Computed values

At the RPBE on r2SCAN geometries level, amorphous MoN with one molybdenum atom removed (mean over sites) (remark: not checked against measurements; a learned potential made the glass; sites were chosen for an easy hop of the host's atom) shows a vacancy migration barrier via a neighboring Mo atom of 1.25 eV.